Computed values

When CuNiRuTa [Pmmm] (under biaxial strain of -2.4% in the (001) plane, other dimensions fixed) is calculated with MS0, the average DOS within approximately ±0.2 eV of the Fermi level is 0.199 states/eV per atom, the average v_F is 4.244 10⁵ m/s, the elastic strain energy is 31.55 meV/atom and the average in-plane stress (tensile positive) is -16.82 GPa.
We ran DFT-LDA on PtLaSi [I41md] (biaxial ε_∥ = -0.5%, (001) plane) and found that its average DOS within approximately ±0.2 eV of the Fermi level is 0.648 states/eV per atom, its elastic strain energy is 0.583 meV/atom and its average in-plane stress (tensile positive) is -0.786 GPa.
We ran AM05 on Hg2SSe [P-4m2] and found that its cell volume per atom is 27.5 Å^3/atom.
We ran PET-OMat-S (machine-learned potential) on HfTl2Br2I4 [C2/m] and found that its ΔH_f is -1.09 eV per atom.
When V2TiC2 [R-3m] is calculated with vdW-DF-cx, the average DOS within approximately ±0.2 eV of the Fermi level is 0.356 states/eV per atom.
We ran WC on K2NaTiOF5 [I4mm] (remark: doubtful: it includes the strain energy of another functional's geometry) and found that its ΔH_f is -3.04 eV per atom.
We ran DFT (PBEsol) on RuW4Ta3 [Pmm2] and found that its average DOS within approximately ±0.2 eV of the Fermi level is 0.728 states/eV per atom, its VRH shear modulus G is 99.11 GPa, its VRH Young's modulus is 265.1 GPa, its Poisson's ratio (Voigt–Reuss–Hill average) is 0.338, its longitudinal sound velocity v_l (polycrystalline) is 4.804 km/s and its v_t (polycrystal) is 2.379 km/s.
We ran WC on Sr2MgWO6 [P-1] (remark: doubtful: it includes the strain energy of another functional's geometry) and found that its ΔH_f is -2.84 eV per atom.
When NiNbGe [P4/nmm] is calculated with rSCAN, the cell volume per atom is 14.3 Å^3/atom.
We ran DFT (PBEsol) on Al2Ti3Zr3Si [P-62m] and found that its lowest zone-center optical phonon frequency (negative if imaginary) is 137.8 cm⁻¹.
When Au5Tl [Cmmm] is calculated with DFT (PBEsol), the θ_D from elastic constants is 118.1 K.
When SnHfS4 [I-4] is calculated with r2SCAN meta-GGA, the ΔH_f is -0.93 eV per atom.
When Al2Ni4ZrHf [P-6m2] is calculated with HSE06 hybrid DFT (remark: without LO-TO splitting), the highest optical phonon frequency at Γ is 359 cm⁻¹.
When Cd2ZnSeTe2 [Cm] is calculated with r2SCAN meta-GGA, the directionally averaged hole effective mass (harmonic mean) is 0.229 mₑ.
We ran r2SCAN+D3(BJ)+SOC on ordered AlSb0.4As0.6 [Cm] (remark: doubtful: it includes the strain energy of another functional's geometry) and found that its ΔH_f is -0.43 eV per atom.
We ran revPBE0 on RhZnTlI6 [P312] and found that its cell volume per atom is 40.4 Å^3/atom.
When SnMnLi2Se4 [I-4] (biaxial ε_∥ = -1.5%, (001) plane) is calculated with PBEsol+DMFT, the largest long-lived d-shell local moment in the paramagnetic state is 4.806 Bohr magnetons and the largest instantaneous d-shell moment m_inst is 4.827 Bohr magnetons.
When PtPdLa2 [Amm2] is calculated with DFT (PBEsol), the ΔH_f is -0.94 eV per atom.
We ran HSE06 hybrid DFT on MgCdS2 [I41/amd] and found that its ΔH_f is -1.10 eV per atom.
We ran evGW@r2SCAN on lanthanum yttrium oxide (LaYO3) [P-3m1] (external pressure of 5 GPa) and found that its calculated minimum vertical band gap is 6.151 eV.
When Ru4NbY3 [P4/mmm] is calculated with HSE06 hybrid DFT, the calculated bandgap energy is 0.00 eV.
We ran r2SCAN meta-GGA on IrHf2 [I4/mcm] and found that its average DOS within approximately ±0.2 eV of the Fermi level is 0.825 states/eV per atom, its orientationally averaged unscreened plasma frequency is 3.535 eV, its Drude plasma frequency for light polarized in the basal plane is 3.721 eV, its intraband plasma frequency ω_p (E ∥ c) is 3.128 eV, its (ρλ)_avg over directions is 14.33 10⁻¹⁶ Ω m² and its resistivity–mean free path product in the basal plane is 13.38 10⁻¹⁶ Ω m².
When WPt5 [P-62m] (+3% uniaxial strain along [1-100]) is calculated with r2SCAN+SOC, the cell volume per atom is 15.4 Å^3/atom.
We ran GFN1-xTB (tight binding) on ordered Sn0.5Ge0.125Si0.375 [R3m] and found that its lowest zone-center optical phonon frequency (negative if imaginary) is 19.18 cm⁻¹.
When AlTi2Mo [Fm-3m] (lattice fixed to that of MoMn2Al) is calculated with DFT-LDA, the calculated bandgap energy is 0.00 eV.
We ran DFT-LDA on Pt3YB [P4mm] and found that its average DOS within approximately ±0.2 eV of the Fermi level is 0.180 states/eV per atom.
We ran rMS-RPBEl on NbPd [Pmma] and found that its ΔH_f is -0.32 eV per atom.
We ran r2SCAN meta-GGA on GaLaSi [I41md] and found that its D_calc is 5.837 g/cc, its average nearest-neighbor distance is 2.674 Å, its lattice parameter along the a axis is 4.330 Å, its c-axis length is 14.37 Å and its mean Ga-site bond distance (CN = 3) is 2.447 Å.
When AcKSeTe [R3m] is calculated with PET-OMat-S (machine-learned potential), the C44 is 14.22 GPa, the Poisson's ratio (Voigt–Reuss–Hill average) is 0.250, the longitudinal sound velocity v_l (polycrystalline) is 2.992 km/s, the v_t (polycrystal) is 1.727 km/s and the θ_D from elastic constants is 168.9 K.
When SnHfO4 [I-4m2] (biaxial ε_∥ = -0.8%, (110) plane) is calculated with r2SCAN meta-GGA, the calculated minimum vertical band gap is 4.170 eV.
When wurtzite gallium nitride [P63mc] (sheared by +3% between the [0001] and [1-100] axes) is calculated with GFN1-xTB (tight binding), the elastic strain energy is 1.539 meV/atom and the shear stress τ is 1.265 GPa.
When AgSrO2 [C2/m] (uniaxial [001] strain of -1.2%) is calculated with r2SCAN meta-GGA, the lattice parameter along the a axis is 7.273 Å, the b lattice parameter is 9.515 Å, the c-axis length is 3.544 Å, the D_calc is 6.162 g/cc, the average nearest-neighbor distance is 2.172 Å and the shortest Ag–neighbor distance in the first coordination shell is 2.051 Å.